Simulation summary

1. monoclinic ordered Sn$_{0.25}$Ge$_{0.5}$Si$_{0.25}$O$_2$ (space group No. 12), -1% equibiaxial strain in (001): MS2 harmonic mean of the directional hole effective masses 1.413 m0
2. rhombohedral ordered W$_{0.5}$Mo$_{0.5}$Zn$_6$ (space group No. 166), -1.5% equibiaxial strain in (0001): MACE-MPA-0 (machine-learned potential) mean atomic volume 15.9 Å³/atom
3. monoclinic ordered Zr$_{0.5}$Ti$_{0.5}$Si (space group No. 11), -4.5% equibiaxial strain in (100): PET-OMat-S (machine-learned potential) E$_{strain}$ 68.02 meV/atom, average of the two in-plane principal stresses (tension taken as positive) -15.71 GPa
4. Lu4PN3 (space group Pm-3m): PBE (remark: doubtful) mean atomic volume 15.5 Å³/atom
5. GaTe, isolated sheet, uniaxially strained in-plane by +3%, normal to a shortest lattice vector: r²SCAN IP 5.47 eV
6. O3-CoNaO$_2$, under 5 GPa: SCAN mean atomic volume 9.0 Å³/atom
7. monoclinic NbTi$_3$Si$_8$ (space group No. 8): PBE calculated density 4.395 g/cm3, mean nearest-neighbour distance 2.506 angstrom, unit cell dimension a 7.093 angstrom, unit-cell parameter b 7.203 angstrom, unit-cell parameter c 7.047 angstrom, lattice angle β of the conventional cell 104.6 degrees
8. rhombohedral Mo$_3$Zr$_3$Si$_2$ (space group No. 155), +1% equibiaxial strain in (0001): PBEsol strain along the (0001) plane normal -0.904 %
9. rhombohedral Mg2AsBr (space group R3m): PBE+D3(BJ) calculated smallest valence-to-conduction band gap at the same k-point 0.180 eV
10. trigonal ReVS3Te (space group P3m1): r²SCAN density of states within about 0.2 eV of the Fermi energy 0.703 states/eV per atom
11. monoclinic Ti$_3$NbSi$_2$Ge$_2$ (space group No. 6), (001) in-plane biaxial strain of +3%, no out-of-plane cell relaxation: PBE Fermi-level density of states 0.674 states/eV per atom, E$_{strain}$ 21.88 meV/atom, average of the two in-plane principal stresses (tension taken as positive) 6.914 GPa
12. Bi2TaNb3Ge4Sb2 (space group I4mm): PBEsol unit cell dimension a 5.290 angstrom, unit-cell parameter c 16.54 angstrom, calculated density 10.13 g/cm3, mean nearest-neighbour distance 2.756 angstrom
13. tetragonal MnLaSbO (space group No. 129): PBE (remark: not the ground state) net magnetization 0.90 μ_B/atom
14. rutile GeO$_2$, uniaxial [100] strain of -1.6%: PBE lowest optical phonon frequency at Γ (imaginary shown as negative) 153.3 cm^-1
15. NbTiSiGe (space group Pmmm), at 5 GPa: PET-MAD-S 1.6 (machine-learned potential) mean atomic volume 15.2 Å³/atom
16. MnFePt2 (space group Pmmm), -1.6% uniaxial strain along [010]: PBE net magnetization 0.00 μ_B/atom